formula	space group	system	theory	substitutional energy [eV]
ScIn4N5	Cm	Al-on-In substitution (site 4 of 4), on 1 of 12 sublattice sites	PET-OMat-S+D3(BJ) (machine-learned potential)	-2.67